Simulation summary

Compound & System & Method & Remark & Initial-state Bader charge of In (no core hole) [e] & Final-state partial charge on In from Bader analysis, including the charge of the core hole [e] \\
\hline
bare, unpassivated amorphous InGaZnO4 & surface In atom (bonded to 3 O, and to N of the adsorbate; 1.0 Å below the adsorbate-free surface's top heavy atom) beside the adsorbed product of the step Hf(NMe2)3* → Hf(NMe2)2* + NMe2* (earlier: Hf(NMe2)4 dissociates at its bond to NMe2), coverage 0.86 × 10¹⁴ cm⁻² & r2SCAN on r2SCAN+rVV10 geometries & one small patch, and a learned potential made the glass; the product may have lower forms & 1.83 & 2.25 \\